Simulation summary

When rhombohedral Ta₃CoY₂Ba₆O₁₈ in R3̄ is calculated with r2SCAN+rVV10, the E_form is -3.30 eV/atom.
When Al4GeSiTe2 in I-42m is calculated with r2SCAN+rVV10, the E_form is -0.21 eV/atom.
We ran r2SCAN on rhombohedral Bi₂Pd₂TiSr in R3m and found that its E_form is -0.62 eV/atom.
We ran r2SCAN on Be2SiC2 in P63mc and found that its E_form is 0.04 eV/atom.
We ran r2SCAN on orthorhombic IrAlMgS₄ in Imma and found that its E_form is -1.04 eV/atom.
We ran r2SCAN on tetragonal AlGaCu₂S₄ in I4̄ and found that its E_form is -0.84 eV/atom.
When hexagonal SnCsSb in P6₃mc is calculated with r2SCAN+rVV10, the E_form is -0.45 eV/atom.
When orthorhombic RhH₃ in Cmcm is calculated with r2SCAN+rVV10, the E_form is 0.12 eV/atom.
We ran revTPSS on trigonal BaK₄Rb in P3̄m1 and found that its E_form is 0.04 eV/atom.
When hexagonal BeHf₂B₃ in P6/mmm is calculated with r2SCAN, the E_form is -0.89 eV/atom.
When tetragonal VTl₅O₅ in I4̄ is calculated with r2SCAN+rVV10, the E_form is -1.32 eV/atom.
We ran r2SCAN on trigonal SrK₃Si₈ in P3̄m1 and found that its E_form is -0.09 eV/atom.